formula & case & theory & remark & result \\
\hline
otherwise hydrogen-terminated Si(110) surface & band of the Si-H stretch of SiH bonded to Ge and two Si (one mode per cell) at the reacting site before the step Cl* + H* → HCl(g) (at two bonded surface atoms (Ge-Cl and Ge-H)), A$_{cell}$ = 1.3 nm² & PBEsol & not checked against measurements; rough, from few k-points & IR band intensity per simulation cell (sum over both field directions parallel to the surface) 58 km/mol \\
amorphous SiO$_{2}$ with 4.1 OH/nm² & band of the bend of OH bonded to Si (mixed with the motion of the slab's own bonds; Si-O stretch of OH bonded to Si; the 3rd highest in wavenumber of 4 such; one mode per cell) at the reacting site before the step O-H* + SiMe3(NMe2) → O-SiMe2(NMe2)* + CH4, A$_{cell}$ = 1.5 nm² & PBEsol & not checked against measurements; one small patch, and a learned potential made the glass; less sure, as it couples to atoms that were held & I$_{IR}$ per cell (E ⊥ surface) 55 km/mol \\